Computed values

## alpha-quartz silicon(IV) oxide, oxygen–oxygen complex (Oᵢ–Oᵢ), charge +1, spin 1/2, about C2 symmetry, nucleus: O with 1 O at 1.16 Å, part of the defect and with the most spin, mean of 2 alike
HSE06 results
¹⁷O principal hyperfine coupling constant (smallest in magnitude): 44.2 MHz
intermediate-magnitude principal value of the ¹⁷O hyperfine tensor: 64.2 MHz
largest-magnitude principal value of the ¹⁷O hyperfine tensor: -220 MHz
A_iso^core(¹⁷O): 82.2 MHz

## alpha-Al2O3 (R-3c), interstitial O, charge +1, spin 1/2, about C1 symmetry, nucleus: O with 4 Al at 1.87 to 2.03 Å, 3.47 Å from the atom with the most spin
HSE06 results
¹⁷O principal hyperfine coupling constant (smallest in magnitude): -2.55 MHz
intermediate-magnitude principal value of the ¹⁷O hyperfine tensor: -2.58 MHz
largest-magnitude principal value of the ¹⁷O hyperfine tensor: -13.6 MHz
A_iso^core(¹⁷O): 2.81 MHz

## monoclinic HfO2 (P21/c), Sc on Hf's site, charge 0, spin 1/2, about C1 symmetry, nucleus: O with 3 Hf at 2.03 to 2.16 Å, 2.77 Å from the atom with the most spin
HSE06 results
remark: a lower, rearranged state exists
¹⁷O principal hyperfine coupling constant (smallest in magnitude): 0.44 MHz
intermediate-magnitude principal value of the ¹⁷O hyperfine tensor: 0.85 MHz
largest-magnitude principal value of the ¹⁷O hyperfine tensor: -26.0 MHz
A_iso^core(¹⁷O): 7.45 MHz

## m-zirconium(IV) oxide, carbon in an interstitial position, charge -1, spin 1/2, about C1 symmetry, nucleus: O with 3 Zr at 2.06 to 2.10 Å, 3.58 Å from the atom with the most spin
HSE06 results
remark: this charge is never the stable one
¹⁷O principal hyperfine coupling constant (smallest in magnitude): -1.62 MHz
intermediate-magnitude principal value of the ¹⁷O hyperfine tensor: -1.75 MHz
largest-magnitude principal value of the ¹⁷O hyperfine tensor: -10.4 MHz
A_iso^core(¹⁷O): 2.17 MHz

## alpha-quartz germanium(IV) oxide, germanium vacancy, charge -1, spin 1/2, about C1 symmetry, nucleus: O with 2 Ge at 1.74 to 1.75 Å, 2.87 Å from the atom with the most spin
HSE06 results
remark: this charge is never the stable one
¹⁷O principal hyperfine coupling constant (smallest in magnitude): -7.96 MHz
intermediate-magnitude principal value of the ¹⁷O hyperfine tensor: -8.00 MHz
largest-magnitude principal value of the ¹⁷O hyperfine tensor: -16.8 MHz
A_iso^core(¹⁷O): 1.98 MHz

## rock-salt magnesium monoxide, carbon substituting for oxygen, charge 0, spin 1, about D3d symmetry, nucleus: O with 6 Mg at 2.10 to 2.14 Å, 2.97 Å from the atom with the most spin, mean of 6 alike
HSE06 results
¹⁷O principal hyperfine coupling constant (smallest in magnitude): -5.23 MHz
intermediate-magnitude principal value of the ¹⁷O hyperfine tensor: -5.32 MHz
largest-magnitude principal value of the ¹⁷O hyperfine tensor: -15.2 MHz
A_iso^core(¹⁷O): 2.50 MHz

## InGaZnO4 (P2/m), Zn on Ga's site, Ga and Zn ordered in rows, charge 0, spin 1/2, about Cs symmetry, nucleus: O with 1 Ga at 1.94 Å and 2 Zn at 2.07 Å, with the most spin
HSE06 results
¹⁷O principal hyperfine coupling constant (smallest in magnitude): 66.3 MHz
intermediate-magnitude principal value of the ¹⁷O hyperfine tensor: 66.7 MHz
largest-magnitude principal value of the ¹⁷O hyperfine tensor: -292 MHz
A_iso^core(¹⁷O): 103 MHz

## antiferrodistortive strontium titanium trioxide, strontium vacancy, charge -1, spin 1/2, about C1 symmetry, nucleus: O with 2 Ti at 1.89 to 2.06 Å and 2 Sr at 2.64 to 2.74 Å, 2.71 Å from the atom with the most spin, mean of 2 alike
HSE06 results
remark: this charge is never the stable one; some of the distortion may be the host's own
¹⁷O principal hyperfine coupling constant (smallest in magnitude): 0.75 MHz
intermediate-magnitude principal value of the ¹⁷O hyperfine tensor: 0.85 MHz
largest-magnitude principal value of the ¹⁷O hyperfine tensor: -20.6 MHz
A_iso^core(¹⁷O): 6.08 MHz

## monoclinic gallium sesquioxide, hydrogen–iron complex (Hᵢ–Fe_Ga), charge +1, spin 5/2, on the Ga site with 6 O at a mean 2.00 Å, about Cs symmetry, nucleus: O with 2 Ga at 1.84 to 1.96 Å and 1 Fe at 1.92 Å, 1.92 Å from the atom with the most spin, mean of 2 alike
HSE06 results
¹⁷O principal hyperfine coupling constant (smallest in magnitude): -9.37 MHz
intermediate-magnitude principal value of the ¹⁷O hyperfine tensor: -13.6 MHz
largest-magnitude principal value of the ¹⁷O hyperfine tensor: -18.0 MHz
A_iso^core(¹⁷O): 4.18 MHz

## zincite (zinc monoxide), iron substituting for zinc, charge +1, spin 5/2, about C3v symmetry, nucleus: O with 1 Fe at 1.90 Å and 3 Zn at 2.03 Å, 1.9 Å from the atom with the most spin, mean of 4 alike
HSE06 results
¹⁷O principal hyperfine coupling constant (smallest in magnitude): -9.42 MHz
intermediate-magnitude principal value of the ¹⁷O hyperfine tensor: -9.55 MHz
largest-magnitude principal value of the ¹⁷O hyperfine tensor: -15.8 MHz
A_iso^core(¹⁷O): 4.77 MHz

## rutile TiO2 (P42/mnm), Cu on Ti's site, charge +2, spin 5/2, about C1 symmetry, nucleus: O with 2 Ti at 1.89 to 1.99 Å and 1 Cu at 1.96 Å, 1.96 Å from the atom with the most spin, mean of 2 alike
HSE06 results
remark: a lower, rearranged state exists
¹⁷O principal hyperfine coupling constant (smallest in magnitude): -10.5 MHz
intermediate-magnitude principal value of the ¹⁷O hyperfine tensor: -11.5 MHz
largest-magnitude principal value of the ¹⁷O hyperfine tensor: -25.0 MHz
A_iso^core(¹⁷O): 4.62 MHz

## Si2N2O (Cmc21), vacancy of N, charge 0, spin 1/2, about C1 symmetry, nucleus: O with 2 Si at 1.63 to 1.64 Å, 3.88 Å from the atom with the most spin
HSE06 results
remark: a lower, rearranged state exists; the state is in doubt
¹⁷O principal hyperfine coupling constant (smallest in magnitude): -25.3 MHz
intermediate-magnitude principal value of the ¹⁷O hyperfine tensor: -25.7 MHz
largest-magnitude principal value of the ¹⁷O hyperfine tensor: -32.2 MHz
A_iso^core(¹⁷O): 1.02 MHz

## rutile tin(IV) oxide (P4₂/mnm), carbon substituting for oxygen, charge -1, spin 1/2, about C2v symmetry, nucleus: O with 3 Sn at 1.99 to 2.12 Å, 2.72 Å from the atom with the most spin
HSE06 results
¹⁷O principal hyperfine coupling constant (smallest in magnitude): 4.55 MHz
intermediate-magnitude principal value of the ¹⁷O hyperfine tensor: 8.12 MHz
largest-magnitude principal value of the ¹⁷O hyperfine tensor: 9.23 MHz
A_iso^core(¹⁷O): 0.37 MHz

## ordered Hf₀.₅Zr₀.₅O₂ (Pc), hydrogen–fluorine complex (Hᵢ–F_O), polar orthorhombic phase, Hf and Zr in alternate (001) planes, charge -1, spin 1/2, on the O site with 1 Hf and 2 Zr at a mean 2.11 Å, about C1 symmetry, nucleus: O with 2 Hf at 2.11 to 2.22 Å and 2 Zr at 2.15 to 2.27 Å, 2.15 Å from the atom with the most spin
HSE06 results
remark: this charge is never the stable one
¹⁷O principal hyperfine coupling constant (smallest in magnitude): 2.02 MHz
intermediate-magnitude principal value of the ¹⁷O hyperfine tensor: 2.42 MHz
largest-magnitude principal value of the ¹⁷O hyperfine tensor: -7.55 MHz
A_iso^core(¹⁷O): 1.66 MHz